Computed values

r2SCAN meta-GGA predicts that orthorhombic YRh2B2 (Fddd, orthorhombic) has a mean ε2 over 800–2500 nm (interband only, no Drude term) of 21. r2SCAN meta-GGA gives Ti3VRh12 (P4/mmm) a mean ε2 over 800–2500 nm (interband only, no Drude term) of 49. r2SCAN meta-GGA gives orthorhombic V3Mo3Si2 (Pmm2, orthorhombic) a mean ε2 over 800–2500 nm (interband only, no Drude term) of 52. r2SCAN meta-GGA gives WRh5Pt2 (I4/mmm) a mean ε2 over 800–2500 nm (interband only, no Drude term) of 96.